First-principles data

When the gas-phase dissociation V(OH)2⁺ → V(OH) + OH⁺ is calculated with ωB97M-V//ωB97X-D3(BJ) (remark: not checked against measurements), the dissociation energy D_0 is 10.54 eV.